GdRuSi (100) surface [P4/nmm], 4.2 Å film
functional: DFT-PBEsol
calculated VBM–CBM gap: 0.00 eV

Mg8In3 [C2/m]
functional: DFT-HSE06
calculated VBM–CBM gap: 0.00 eV

SrAu4ZnIn (100) surface [I-4m2], 10.6 Å film
functional: DFT-HSE06
calculated VBM–CBM gap: 0.00 eV

TaMoS4 [Pc]
functional: DFT (LDA)
calculated VBM–CBM gap: 0.00 eV

TiIrRh [P2/c]
functional: DFT-r2SCAN
calculated VBM–CBM gap: 0.00 eV

LaPt2Zn4 (100) surface [P4_2/mnm], 11.3 Å film
functional: DFT-HSE06
calculated VBM–CBM gap: 0.00 eV

MgPbBr4 [P2/m], 2D slab, 2 layers
functional: HISS
calculated VBM–CBM gap: 4.11 eV

SrCa2Au [Pnma], (010) surface, 14.9 Å film
functional: DFT-HSE06
calculated VBM–CBM gap: 0.00 eV

Fe3Ge (110) surface [Fm-3m], 8.0 Å film
functional: DFT-HSE06
calculated VBM–CBM gap: 0.00 eV

Ag2NiGaF8 (010) surface [Cmmm], 3.7 Å film
functional: DFT-HSE06
remark: doubtful
calculated VBM–CBM gap: 0.26 eV

ScInCrF6 (100) surface [C2], 11.6 Å film
functional: PBEsol+U
calculated VBM–CBM gap: 3.22 eV

half-Heusler ZrNiGe (110) surface [F-43m], 8.2 Å film
functional: DFT-HSE06
calculated VBM–CBM gap: 0.37 eV

Hf2WAl2Ga [C2/m]
functional: DFT-r2SCAN
calculated VBM–CBM gap: 0.00 eV

Sr2P (11-20) surface [R-3m], 8.9 Å film
functional: r2SCAN+rVV10
calculated VBM–CBM gap: 0.00 eV

Bi2SnO5 [Cmc2_1]
functional: DFT-HSE06
calculated VBM–CBM gap: 2.93 eV

AuSn3Sb [P21/c], (001) surface, 11.9 Å film
functional: PBEsol+D3(BJ)
calculated VBM–CBM gap: 0.00 eV

Cu5Al4 (110) surface [I4/mmm], 11.1 Å film
functional: DFT-HSE06
calculated VBM–CBM gap: 0.00 eV

K2Pd3Te4 [Fmmm], (001) surface, 20.2 Å film
functional: DFT-r2SCAN
calculated VBM–CBM gap: 0.51 eV

RbZnP (11-20) surface [P6_3/mmc], 6.1 Å film
functional: DFT-HSE06
calculated VBM–CBM gap: 1.75 eV

YNb2B6 [P6/mmm], (10-10) surface, 14.1 Å film
functional: DFT-HSE06
calculated VBM–CBM gap: 0.00 eV

ordered CoZnSn0.5Si0.5 [Amm2]
functional: MS-B86bl
calculated VBM–CBM gap: 0.00 eV

Cs3F2Cl [P-3m1]
functional: HISS
calculated VBM–CBM gap: 6.94 eV

Sc6Zr2Ag, (10-10)-cut slab, about 15 Å thick (on the ordered crystal's own axes), with Lu for the outermost Sc
functional: DFT-HSE06
calculated VBM–CBM gap: 0.00 eV

Ni4Au3 (100) surface [I4/mmm], 4.1 Å film
functional: PBEsol+DMFT
calculated VBM–CBM gap: 0.00 eV

La6GaSb2, (10-10) film, about 15 Å thick (on the ordered crystal's own axes), with Y for the outermost La
functional: HISS
calculated VBM–CBM gap: 0.00 eV

Ti4CO (110) surface [I4_1md], 7.4 Å film
functional: DFT-PBEsol
calculated VBM–CBM gap: 0.00 eV

Hg3P2Cl2 [P-1]
functional: HSE06+D3
calculated VBM–CBM gap: 1.70 eV

AlBN2 [P3m1]
functional: GW (G0W0@PBE)
calculated VBM–CBM gap: 5.59 eV

Ba4Sr3Ca2 [C2/m], (010) surface, 6.7 Å film
functional: DFT-HSE06
calculated VBM–CBM gap: 0.00 eV

Mn3Ir [Pm-3m]
functional: DFT-HSE06
calculated VBM–CBM gap: 0.00 eV
expt.: Mn3Ir (L12 (AuCu3 type), Pm-3m): band gap = 0 eV (metallic, no gap)

ordered CdBe2Se2.5S0.5 [P1]
functional: MS0
calculated VBM–CBM gap: 3.07 eV

Cs2UO4 [I4/mmm], (100) surface, 6.5 Å film
functional: DFT-HSE06
calculated VBM–CBM gap: 2.37 eV